HSE06 on r2SCAN+rVV10 geometries run on O vacancy at the 180° domain wall on (010) in polar orthorhombic (Pca2₁) HfO2, locally Pbca boundary, tetragonal motif reversed, polar layers not offset, defect with charge +1 at (0.25, 0.25, 0.25) in the paraelectric parent cell, O site in 4-fold coordination, 53 Å² of boundary per defect, boundary motion via O ions crossing the metal-atom plane (remark: not checked against measurements) finished: domain-wall motion barrier without the defect, for the same wall area = 0.930 eV
PBEsol on r2SCAN+rVV10 geometries run on a proton bound to O at the 180° domain wall on (010) in polar orthorhombic (Pca21) HfO2, with the tetragonal pattern kept and the polar layers in register, charge +1, defect at (0.25, 0.25, 0.25) of the non-polar parent's cell, 4-fold O site, one defect per 53 Å² of wall, wall moving with oxygen staying in its cation tetrahedron (remark: not checked against measurements) finished: domain-wall motion barrier without the defect, for the same wall area = 0.234 eV
r2SCAN+rVV10 run on proton bonded to O at the 180° domain wall on (010) in polar orthorhombic (Pca2₁) ZrO2, locally Pbca boundary, tetragonal motif reversed, polar layers not offset, defect with charge +1 at (0.25, 0.75, 0.25) in the paraelectric parent cell, O site in 3-fold coordination, 54 Å² of boundary per defect, boundary motion via O ions crossing the metal-atom plane (remark: not checked against measurements) finished: domain-wall motion barrier without the defect, for the same wall area = 0.656 eV
LDA on r2SCAN+rVV10 geometries run on a vacancy of Ga at the 180° domain wall on (10-10) in wurtzite GaN, the zigzag inversion boundary IDB*, charge -3, one defect per 99 Å² of wall, wall moving held flat (remark: not checked against measurements) finished: domain-wall motion barrier without the defect, for the same wall area = 3.459 eV